DFT results

We ran PBEsol on r²SCAN geometries on vacancy-mediated migration of aluminum in orthorhombic dinickel silicide (Ni2Si) (Pnma, #62) (Ni-site species + V_Ni pair, cell setting with b < a < c) (remark: not checked against measurements) and found that its solute–vacancy binding enthalpy at 0 K (positive when the pair is bound) is 0.21 eV.
We ran optB86b-vdW on r²SCAN geometries on vacancy-mediated migration of molybdenum in hexagonal tantalum mononitride (TaN) (P-62m, #189) (occupying the Ta lattice site, associated with a missing Ta atom) (remark: not checked against measurements; may not be converged with the cell's size) and found that its solute–vacancy binding enthalpy at 0 K (positive when the pair is bound) is 0.36 eV.
We ran RPBE on r²SCAN geometries on Si migration by the vacancy mechanism in NbC (Fm-3m) (on Nb's site, paired with a vacancy of Nb) (remark: not checked against measurements; the ideal crystal is unstable in this method) and found that its solute–vacancy binding enthalpy at 0 K (positive when the pair is bound) is 0.04 eV.
When Cd migration by the vacancy mechanism in NiAl (Pm-3m) (on Ni's site, paired with a vacancy of Ni) is calculated with r²SCAN (remark: not checked against measurements), the solute–vacancy binding enthalpy at 0 K (positive when the pair is bound) is 0.12 eV.
When vacancy-mediated migration of platinum in cubic ScAl (Pm-3m, #221) (occupying the Sc lattice site, associated with a missing Sc atom) is calculated with RPBE on r²SCAN geometries (remark: not checked against measurements; may not be converged with the cell's size), the solute–vacancy binding enthalpy at 0 K (positive when the pair is bound) is 0.14 eV.